Calculated properties

[LDA] monoclinic Mo2SeTe3 (Pm, #6): density of states within about 0.4 eV of the Fermi energy = 0.370 states/eV per atom
[PBE] rhombohedral Y2CO (R-3m, #166): density of states within about 0.4 eV of the Fermi energy = 0.139 states/eV per atom
[LAK] Pd4GeSi3 (Pm), under -3% of biaxial strain in the (010) plane (on the ordered crystal's own axes): density of states within about 0.4 eV of the Fermi energy = 0.251 states/eV per atom
[PBE] trigonal TaWMoP3 (P3m1, #156), S(P) (next to 3 Ta and 3 W), 1 of 12 replaced: density of states within about 0.4 eV of the Fermi energy = 0.444 states/eV per atom
[PBE] orthorhombic NbMoN2 (Imm2, #44), S(N) (next to 4 Mo and 2 Nb), doped with 6.25% sulfur: density of states within about 0.4 eV of the Fermi energy = 0.421 states/eV per atom
[RPBE] trigonal GeSi3C3Sn (P3m1, #156), Sb(Ge), 1 of 4 replaced: density of states within about 0.4 eV of the Fermi energy = 0.198 states/eV per atom
[LAK] orthorhombic RbCdHg3As3 (Pmm2, #25): density of states within about 0.4 eV of the Fermi energy = 0.317 states/eV per atom
[PBE] TaC (P63mc), neutral C vacancy (site 2 of 2), 32-atom cell: density of states within about 0.4 eV of the Fermi energy = 0.436 states/eV per atom
[PBE] rhombohedral Ni4AuCuSn2 (R-3m, #166), neutral Cu(Au), 32-atom host supercell: density of states within about 0.4 eV of the Fermi energy = 0.519 states/eV per atom
[WC] orthorhombic Ni2Si, Al(Si), doped with 25% aluminum: density of states within about 0.4 eV of the Fermi energy = 0.439 states/eV per atom
[LDA] MnP-type PdGe (Pnma, #62): density of states within about 0.4 eV of the Fermi energy = 0.295 states/eV per atom
[r²SCAN] hexagonal TaWN2 (P-6m2, #187), O(N), doped with 12.5% oxygen: density of states within about 0.4 eV of the Fermi energy = 0.356 states/eV per atom